DFT results

crystal  symmetry  system  functional  remark  surface energy σ [J/m^2]
MgGaAs  C2  (001) surface, 7.5 Å film  rVV10  -  0.42
ScAuGa(11-20)  P6<sub>3</sub>/mmc  8.8 Å thick film  HSE06  doubtful: it includes the strain energy of another functional's geometry  1.55